Computed values

DFT-r2SCAN run on copper silicide (CuSi2) (space group Pmma) finished: density = 3.98 g/cm³, energy above competing phases = 46 meV/atom, states at Fermi level = 0.12 per eV per atom
DFT-r2SCAN run on NdYSc2O6 (space group Pmc21) finished: density = 5.52 g/cm³, energy above competing phases = 13 meV/atom
SCAN run on Sc2(CN2)3 (space group R-3c) finished: density = 2.36 g/cm³
DFT-r2SCAN run on MnFe (space group Cmmm) finished: density = 7.31 g/cm³, cohesive energy = 3.90 eV/atom, states at Fermi level = 0.407 per eV per atom
DFT-r2SCAN run on BaV3NS4 (space group Pmmn) finished: density = 4.23 g/cm³, energy above competing phases = 67 meV/atom, cohesive energy = 5.11 eV/atom
DFT-r2SCAN run on BaZnSbTe4 (space group C2/m) finished: density = 5.20 g/cm³, energy above competing phases = 54 meV/atom, cohesive energy = 2.94 eV/atom
r2SCAN+rVV10 run on mercury zinc selenide (HgZn4Se5) (space group C2) finished: density = 6.03 g/cm³, energy above competing phases = 12 meV/atom, cohesive energy = 2.80 eV/atom
DFT-r2SCAN run on calcium magnesium oxide (Ca2MgO3) (space group Pmn2_1) finished: density = 3.23 g/cm³, energy above competing phases = 52 meV/atom, cohesive energy = 5.48 eV/atom
DFT-r2SCAN run on scandium silicide (Sc5Si3) (space group I4/mcm) finished: density = 3.28 g/cm³, cohesive energy = 5.01 eV/atom, states at Fermi level = 0.89 per eV per atom [observed: Sc5Si3 (Mn5Si3 type, P63/mcm): density 3.3 g/cm³]
DFT-r2SCAN run on MnAlSi (space group Cmcm), no spin finished: density = 4.93 g/cm³, cohesive energy = 3.68 eV/atom, states at Fermi level = 0.724 per eV per atom
r2SCAN+rVV10 run on Fr2SrCdAt6 (space group I4/m) finished: density = 6.44 g/cm³, energy above competing phases = 39 meV/atom
r2SCAN+rVV10 run on rhenium ruthenium zinc phosphide (Re2RuZn2P3) (space group P2_1/m) finished: density = 9.83 g/cm³, energy above competing phases = 394 meV/atom, cohesive energy = 4.59 eV/atom, states at Fermi level = 0.40 per eV per atom
r2SCAN+rVV10 run on YB3O6 (space group P1) finished: density = 3.28 g/cm³, energy above competing phases = 55 meV/atom, cohesive energy = 7.00 eV/atom
DFT-r2SCAN run on ytterbium magnesium fluoride (Yb2MgF6) (space group Cmce) finished: density = 7.02 g/cm³, cohesive energy = 5.12 eV/atom, states at Fermi level = 0.179 per eV per atom
DFT-r2SCAN run on aluminum tungsten oxide (AlWO4) (space group P-1) finished: density = 7.75 g/cm³, energy above competing phases = 51 meV/atom, cohesive energy = 6.47 eV/atom [observed: AlWO4 (C2/m): density 7.69 g/cm³ (single crystal)]
r2SCAN+rVV10 run on BiSb2Se5 (space group C2/m), no spin finished: density = 6.28 g/cm³, cohesive energy = 3.00 eV/atom